Simulation summary

Within DFT-r2SCAN, Ba₃Pd₄As₄ [C2/m, #12] is found to have a mean interband ε2 from 800 to 2500 nm of 19. Y2RuRhAl [Imm2] was studied in DFT-r2SCAN, where its mean interband ε2 from 800 to 2500 nm equals 32. Within r2SCAN+rVV10, MnPdTe₂ [R3m, #160] is found to have a mean interband ε2 from 800 to 2500 nm of 20. CoNiGa₂ [P4/mmm, #123] was studied in DFT-r2SCAN, where its mean interband ε2 from 800 to 2500 nm equals 9.8.